Formula, System, Method, Nearest-neighbour C–Cu spacing (minimum) [angstrom], C solute Bader net charge [e], Dilation normal to the GB plane relative to the clean GB [angstrom]
C at the Σ11 (332)[1-10] STGB in fcc Cu, "interstitially segregated, 0.83 solute atoms per square nanometre", r²SCAN, 2.05, -1.03, 0.03